Computed values

compound	symmetry	case	theory	remark	result
Sr2Cu2SiGe	Pmm2	neutral Si interstitial, 24-atom cell	PBEsol	-	density of states within about 0.4 eV of the Fermi level 0.468 states/eV per atom
monoclinic HfSnS2Se2	Pm	-	rev-vdW-DF2	doubtful: it includes the strain energy of another functional's geometry	energy of formation -0.9 eV/atom